Simulation summary

HfO2 (Pca21), vacancy of O next to a vacancy of O, charge -1, spin 1/2, on the O site with 4 Hf at a mean 2.18 Å and the O site with 4 Hf at a mean 2.18 Å, about C1 symmetry, nucleus: O with 3 Hf at 2.02 to 2.16 Å, 3.59 Å from the atom with the most spin | r2SCAN on HSE06 geometries (remark: this charge is never the stable one; the electron may be partly the host's own; in a test radical the isotropic part was over 25% off the all-electron value) | isotropic ¹⁷O hyperfine coupling a: -14.1 MHz | axial ¹⁷O hyperfine coupling b (A∥ = a + 2b): -3.13 MHz
α-quartz SiO2 (P3221), F on O's site next to F on O's site, charge +1, spin 1/2, about C1 symmetry, nucleus: O with 2 Si at 1.59 to 1.63 Å, 1.59 Å from the atom with the most spin, the lower in isotropic coupling's size of 2 such | r2SCAN on HSE06 geometries (remark: this charge is never the stable one; in a test radical the isotropic part was over 25% off the all-electron value) | isotropic ¹⁷O hyperfine coupling a: -41.3 MHz | axial ¹⁷O hyperfine coupling b (A∥ = a + 2b): -8.13 MHz